1. heavily indium-doped germanium (Fd-3m, 3.12% of sites substituted, 1.4×10²¹ cm⁻³), periodic dopants in the neutral charge state, undoped r2SCAN lattice vectors, spin-orbit effects omitted, bottom of the conduction band taken at L: HSE06 on r2SCAN geometries (remark: not checked against measurements) free holes per dopant 1
2. 2H-MoTe2 (P63/mmc) with Nb on 3.12% of the Mo sites (4.1×10²⁰ cm⁻³), bulk layered crystal, periodic array of neutral dopants, at the undoped r2SCAN+rVV10 lattice, no spin-orbit coupling: TASK on r2SCAN+rVV10 geometries (remark: not checked against measurements) free holes per dopant 1
3. SiGe (F-43m) with Ga on 3.7% of the Ge sites (8.7×10²⁰ cm⁻³), ordered alloy, periodic array of neutral dopants, at the undoped r2SCAN lattice, no spin-orbit coupling: TASK on r2SCAN geometries (remark: not checked against measurements) free holes per dopant 1
4. V-doped 2H-WS2 (P63/mmc, 12.5% of W sites substituted, 2.3×10²¹ cm⁻³), neutral dopants periodically arranged in the layered bulk, cell fixed to the undoped r2SCAN+rVV10 one, spin-orbit interaction omitted: TASK on r2SCAN+rVV10 geometries (remark: not checked against measurements) free holes per dopant 1